We ran HSE06 on a Fe_Ga-S_O pair in beta-Ga2O3 (space group C2/m) (charge 0, spin 5/2, on the O site with 3 Ga at a mean 1.91 Å and the Ga site with 6 O at a mean 2.00 Å, about C1 symmetry, nucleus: O with 3 Ga at 1.88 to 2.10 Å and 1 Fe at 2.10 Å, 2.1 Å from the atom with the most spin) and found that its ¹⁷O A-tensor eigenvalue of smallest magnitude is -7.05 MHz, its ¹⁷O A-tensor eigenvalue of intermediate magnitude is -7.50 MHz, its ¹⁷O HFC principal value Aii (greatest in magnitude) is -16.7 MHz and its A_iso^core(¹⁷O) is 2.28 MHz.
When a C_Al-C_O pair in alpha-Al2O3 (space group R-3c) (charge 0, spin 1/2, about C1 symmetry, nucleus: O with 4 Al at 1.83 to 2.00 Å, 2.6 Å from the atom with the most spin) is calculated with HSE06, the ¹⁷O A-tensor eigenvalue of smallest magnitude is -21.6 MHz, the ¹⁷O A-tensor eigenvalue of intermediate magnitude is -21.7 MHz, the ¹⁷O HFC principal value Aii (greatest in magnitude) is -48.8 MHz and the A_iso^core(¹⁷O) is 6.93 MHz.
We ran HSE06 on the point defect Zn_Zr in baddeleyite (ZrO2) (charge -1, spin 1/2, about C1 symmetry, nucleus: O with 3 Zr at 2.15 to 2.24 Å and 1 Zn at 2.34 Å, 2.61 Å from the atom with the most spin) (remark: this charge is never the stable one) and found that its ¹⁷O A-tensor eigenvalue of smallest magnitude is -0.72 MHz, its ¹⁷O A-tensor eigenvalue of intermediate magnitude is -1.13 MHz, its ¹⁷O HFC principal value Aii (greatest in magnitude) is -22.0 MHz and its A_iso^core(¹⁷O) is 5.81 MHz.
When Pb on Si's site in alpha-quartz SiO2 (space group P3221) (charge -1, spin 1/2, about C1 symmetry, nucleus: O with 1 Si at 1.58 Å and 1 Pb at 2.10 Å, 2.1 Å from the atom with the most spin) is calculated with HSE06, the ¹⁷O A-tensor eigenvalue of smallest magnitude is -54.6 MHz, the ¹⁷O A-tensor eigenvalue of intermediate magnitude is -54.7 MHz, the ¹⁷O HFC principal value Aii (greatest in magnitude) is -108 MHz and the A_iso^core(¹⁷O) is 13.7 MHz.